[Boltzmann transport at a constant relaxation time (r2SCAN's bands fitted to HSE06's, with spin-orbit coupling)] Y3AlO6 (Cmc21), temperature: 900, bands: hse06, doping: 21: CRTA Seebeck coefficient α at a p-type doping level of 10²¹ cm⁻³ and 900 K = 162 μV/K, hole conductivity effective mass at p = 10²¹ cm⁻³ and 900 K = 2.90 mₑ, N_v*K* (p = 10²¹ cm⁻³, T = 900 K) = 0.7, p-type power factor maximised over carrier concentration at 900 K for a 10 fs scattering time = 25.8 μW/(cm K²), maximum p-type power factor along the best axis at 900 K (τ = 10 fs) = 68.1 μW/(cm K²), best-to-worst-axis S²σ ratio at 900 K, at the hole concentration that maximizes the best-axis S²σ = 23.6